Calculated properties

We ran CCSD(T)//ωB97X-D3(BJ) on the gas-phase dissociation RuEt(CO) → RuEt + CO (remark: not checked against measurements; a species has a lower, rearranged form) and found that its bond dissociation energy (BDE) at 0 K is 2.38 eV.